Simulation summary

Formula & Space group & System & Method & Remark & Result \\
\hline
amorphous phase of Ir$_{80}$C$_{20}$ & - & formed by rapid cooling of the melt & LDA on PBEsol geometries & some light atoms bonded to each other; not fully relaxed; a learned potential made the glass & density of states at the Fermi level 0.85 states/(eV atom) \\
solid C12H27B (SMILES CC(C)(C)B(C(C)(C)C)C(C)(C)C) & - & molecular crystal, space group P63 & rev-vdW-DF2 & this method missed its lab check on differences between like compounds; probably too high, as the crystal has no thermal expansion or disorder & sublimation entropy at 298 K and 1 bar 184 J/(mol K) \\
InGaZnO$_4$ & P2/m & In vacancy, Ga and Zn ordered in rows, charge -1, spin 1, on the In site with 6 O at a mean 2.19 Å, about C2h symmetry, nucleus: Ga with 5 O at 1.86 to 2.21 Å, 3.97 Å from the atom with the most spin, mean of 4 alike & DD-PBE0 on HSE06 geometries & this charge is never the stable one & quadrupole coupling eQVzz/h of ⁶⁹Ga -9.83 MHz; net spin on the atom (in its Voronoi cell) 0.000 electrons \\
gaseous GaF3 & - & name: gallium trifluoride & binary-encounter-Bethe (BEB) theory on Hartree-Fock orbitals with an ωB97M-V threshold & its ionization threshold is unsure & peak total electron-impact ionization cross section 5.43 Å² \\
aqueous-phase splitting of the Ga(OH)$_2$(H$_2$O)-OSn(OH)$_3$ cluster at its Ga-O linkage by HCl (model for IGZO, ITO and other In, Ga, Zn or Sn oxides) & - & reactants plus 3 explicit H2O, preformed etchant complex conc. 1 M, incoming group attaches to the metal first & ωB97M-V/C-PCM//B3LYP-D4 & this method missed its lab check; the vibrations don't confirm a saddle; includes the metal's uptake of water; the metal may hold too few waters; forms with a further bridge, which can be much lower, were left out & Gibbs energy of the second transition state relative to the separated reactants (Ga-O breaks, 25 °C) -97.8 kJ/mol \\
MoF$_2$ on the (110) surface of molybdenum precovered with 3.6 fluorine atoms per nm² & - & A = 1.12 nm² & rev-vdW-DF2 & this method missed its lab check on clean surfaces & formation energy (against Mo(s), HF(g) and H2(g)) -1.97 eV; change in adsorption energy from the clean surface (positive if weaker) -0.05 eV \\
a-In–Ga–Zn–O with cation ratio In:Ga:Zn = 4:2:3 & - & O atom (bonded to 2 In, 1 Ga and 1 Zn; 3.42 Å from the defect) at an O vacancy (charge 0; the missing O was bonded to 3 In; nearest metals In at 1.6 Å, In at 2.0 Å, In at 2.2 Å, Ga at 3.0 Å and Zn at 3.2 Å) & HSE06 on r2SCAN geometries & such values missed their lab check; a learned potential made the glass & quadrupole coupling C_Q of ¹⁷O 2.59 MHz \\
fragmentation of gaseous V(NH$_2$)$_4$ into V(NH$_2$)$_3$ and NH$_2$⁻ upon electron capture & - & - & B2GP-PLYP-D3(BJ)//ωB97X-D3(BJ) & not checked against measurements & thermochemical threshold energy at 0 K 2.80 eV \\
2×1-reconstructed clean Si(001) & - & reaction SiH4(g) → SiH3* + H* (dissociative adsorption) at the two atoms of one dimer (bare Si and bare Si), surface supercell of 2.36 nm² & RPBE//r2SCAN+rVV10 & not checked against measurements & adsorption energy before reaction (negative if bound) 0.01 eV; reaction energy (from the separated reactants to the product) -1.65 eV \\
the product complex of the gas-phase protolysis RhCp(CO)2 + CH3OH → Rh(CH3O)(CO)2 + CpH & - & singlet & PW6B95-D3(BJ)//ωB97X-D3(BJ) & not checked against measurements & enthalpy at 298 K relative to the separated reactants 83.2 kJ/mol \\
isolated neutral Fe–W atom pair & - & lowest state found, referenced to the free atoms & scalar-relativistic LDA & not checked against measurements & interaction energy (0.3 Å apart) 10505.9 eV; interaction energy (0.35 Å apart) 6956.5 eV; interaction energy (0.4 Å apart) 4697.0 eV; interaction energy (0.45 Å apart) 3262.8 eV; interaction energy (0.5 Å apart) 2330.5 eV; interaction energy (0.6 Å apart) 1250.6 eV \\
gas-phase ligand exchange MoH2Cp2 + AlI3 → MoHCp2I + AlHI2 & - & - & transition-state theory with Eckart tunneling on r2SCAN-D4//ωB97X-D3(BJ) & not checked against measurements; the pair may be trapped as a complex & log10 of the rate constant in cm³ molecule⁻¹ s⁻¹ (100 °C, high-pressure limit) -19.2; log10 of the rate constant in cm³ molecule⁻¹ s⁻¹ (200 °C, high-pressure limit) -18.6; log10 of the rate constant in cm³ molecule⁻¹ s⁻¹ (300 °C, high-pressure limit) -18.2; log10 of the rate constant in cm³ molecule⁻¹ s⁻¹ (400 °C, high-pressure limit) -17.9 \\